- non-crystalline In–Ga–Zn oxide with [In]:[Ga]:[Zn] = 3:2:1, O atom (neighbours Ga at 1.83 Å (which has 4 O), Zn at 2.06 Å (4 O), In at 2.14 Å (5 O), Zn at 2.16 Å (5 O); 2.58 Å from the defect) at an O vacancy (charge +2; the missing O was bonded to 2 In and 1 Ga; nearest metals In at 2.2 Å, Ga at 2.3 Å, In at 2.6 Å, In at 3.0 Å and Ga at 3.4 Å), broadened by 1 eV, energy scale aligned to the experimental peak of ZnO: r2SCAN with half a core hole (remark: not checked against measurements; a learned potential made the glass) O K-edge peak absorption cross section (single peak) 1.25 Mb
- amorphous GaZnO_x (Ga/Zn = 1/1), O atom (neighbours Ga at 1.81 Å (which has 4 O), Zn at 1.91 Å (4 O), Zn at 1.91 Å (4 O)), defect-free, melt-quenched sample 6, broadened by 1 eV, energy scale aligned to the experimental peak of ZnO: r2SCAN with a full core hole (remark: not checked against measurements; a learned potential made the glass) maximum cross-section σ_max of the 1st of 4 O K-edge absorption peaks 1.01 Mb, σ_peak (O K-edge, 2nd of 4 peaks) 0.77 Mb, O K-edge XANES peak cross-section (peak 3 of 4) 0.64 Mb, oxygen K-edge X-ray absorption cross section at peak 4 of 4 0.48 Mb